C interstitial at the asymmetric Σ27 (1 -4 1)/(-11 -4 5) grain boundary in bcc W (θ = 35.4°), site ranked 70 of 77 from the most stable by a learned potential, 0.78 solute atoms per nm² by PBEsol + Landauer transport (remark: the same calculation in r2SCAN missed its lab check on pure metals' clean boundaries) => specific resistance added to the clean boundary's 0.034 fΩ m², specific resistance 1.40 fΩ m², mean electron reflection probability (incident from the (1 -4 1) grain) 57.2 %, mean electron reflection probability (incident from the (-11 -4 5) grain) 56.3 %, Landauer conductance per area 0.4058 ×10¹⁵ S/m²
Zn at the [1-10]-tilt Σ11 (332) symmetric grain boundary in fcc Cu, substituting for Cu, 0.83 solute atoms per nm² by PBEsol + Landauer transport (remark: the same calculation in r2SCAN missed its lab check on pure metals' clean boundaries; may not be converged) => specific resistance added to the clean boundary's -0.005 fΩ m², specific resistance 0.177 fΩ m², mean electron reflection probability 16.5 %, Landauer conductance per area 0.9362 ×10¹⁵ S/m²